Simulation summary

| Compound | Space group | Case | Functional | Atomic volume [Å3/atom] |
|---|---|---|---|---|
| SnTeS4 | P-1, No. 2 | ε_biax = +1% in the (100) plane | rev-vdW-DF2 | 24.3 |